DFT results

With PBE0-D3(BJ)/SMD//B3LYP-D4, we obtain for the Si(OH)3-GeH3 + H2O2 reaction in water (Si–Ge bond oxidation, cluster model of SiGe) (extra explicit H2O: 3, etchant: 1 mol/L, reaction type: multistep oxidation) (remark: this method missed its lab check) a complexation free energy at 25 °C (reactant complex minus separated reactants) of 17.9 kJ mol⁻¹, a Gibbs free energy change for forming the intermediate adduct from the separated reactants at 25 °C of 68.4 kJ mol⁻¹, a Gibbs energy of the second transition state relative to the separated reactants (Ge-O forms, Si-Ge breaks, O-O breaks and 2 H transfers, 25 °C) of 78.5 kJ/mol and a Gibbs free energy of the product complex relative to the separated reactants at 25 °C of -439.4 kJ mol⁻¹.

Calculations on the aqueous cleavage of the Sn-O bond of Sn(CH3)(OH)2-OSn(OH)2CH3 (a cluster model of a tin-oxo resist) by water (helped by NH3) (extra explicit H2O: 3, etchant: 1 mol/L, reaction type: hydrolysis) with PBE0-D3(BJ)/SMD//B3LYP-D4 (remark: this method missed its lab check; includes the metal's uptake of water; the metal may hold too few waters; forms with a further bridge, which can be much lower, were left out) yield a complexation free energy at 25 °C (reactant complex minus separated reactants) of -14.7 kJ mol⁻¹ and a Gibbs free energy of the product complex relative to the separated reactants at 25 °C of -13.1 kJ mol⁻¹.

Calculations on the aqueous cleavage of the Hf-N bond of Hf(OH)3-NHHf(OH)3 (a cluster model of the oxidised surface of a nitride of Hf) by HCl (3 further explicit waters, etchant at 1 mol/L, its parts already together, a path on which the metal first binds the new group) with LC-ωPBE-D3(BJ)/SMD//B3LYP-D4 (remark: this method missed its lab check; includes the metal's uptake of water; the metal may hold too few waters; forms with a further bridge, which can be much lower, were left out) yield a complexation free energy at 25 °C (reactant complex minus separated reactants) of -193.5 kJ mol⁻¹, a ΔG‡(TS1) vs. separated reactants (Hf–Cl formation, 25 °C) of -168.8 kJ mol⁻¹, a ΔG(separated reactants → intermediate) at 25 °C, with the bond still intact and a new ligand other than water on the metal of -221.2 kJ mol⁻¹, a Gibbs free energy of TS2 (Hf–N bond cleavage) relative to the separated reactants at 25 °C of -155.9 kJ mol⁻¹ and a Gibbs free energy of the product complex relative to the separated reactants at 25 °C of -247.2 kJ mol⁻¹.

Calculations on the aqueous cleavage of the Si-O bond of Si(OH)2-O in the ring Si(OH)2O(SiH2O)4 (a cluster model of SiO2) by HF (1 M etchant, 3 more waters treated explicitly, associative channel) with PBE0-D3(BJ)/SMD//B3LYP-D4 (remark: this method missed its lab check) yield a complexation free energy at 25 °C (reactant complex minus separated reactants) of 8.9 kJ mol⁻¹, a Gibbs energy of activation for TS1 measured from the separated reactants (Si-F formation and H transfer, 25 °C) of 50.8 kJ mol⁻¹, a Gibbs free energy change for forming the intermediate adduct from the separated reactants at 25 °C of 37.6 kJ mol⁻¹, a ΔG‡ of the second TS (Si–O scission with H transfer, 25 °C) measured from the separated reactants of 42.4 kJ mol⁻¹ and a Gibbs free energy of the product complex relative to the separated reactants at 25 °C of 8.9 kJ mol⁻¹.